DFT results

a shorted capacitor of polar (Pca21) Hf0.5Zr0.5O2 (111) between Ru(0001) electrodes, 6 cation planes thick, ordered alloy, hcp Ru strained to fit the film, abrupt single-domain model, polarization counted from cubic fluorite, with Ta in place of all the outermost cations and 1/2 O added for each outermost cation at its top interface, polarized away from the top interface
functional: PBEsol with a finer k-mesh on r²SCAN+rVV10 geometries
remark: the same calculation in HSE06 missed its lab check
electron barrier (interface that the polarization points away from): 1.01 eV
electron barrier (interface that the polarization points toward): 1.77 eV
hole barrier (interface that the polarization points away from): 3.03 eV
hole barrier (interface that the polarization points toward): 2.26 eV

parallel-plate capacitor of wurtzite-type Al0.67Sc0.33N(0001) with both Mo(110) plates grounded, 8 cation planes thick, ordered alloy with zigzag chains of the rarer cation, bcc Mo strained to fit the film, abrupt single-domain model, with 1 N added for each outermost cation at its top interface, polarized toward the top interface
functional: PBEsol on r²SCAN+rVV10 geometries
remark: the same calculation in HSE06 missed its lab check
electron barrier (interface that the polarization points away from): 0.88 eV
electron barrier (interface that the polarization points toward): 1.75 eV
hole barrier (interface that the polarization points away from): 2.04 eV
hole barrier (interface that the polarization points toward): 1.17 eV